r2SCAN+rVV10 gives an F atom (bonded to C; one of 2 alike) of intact adsorbed CF2 on InGaZnO4 (amorphous, bare surface) (surface concentration Γ = 0.86 nm⁻²) (remark: one small patch, and a learned potential made the glass; at best metastable, as a reacted form is lower; a bond of the surface opens) a fluorine–carbon bond length of 1.41 Å and a height along the surface normal, measured from the adsorbate-free slab's topmost heavy atom of -0.4 Å.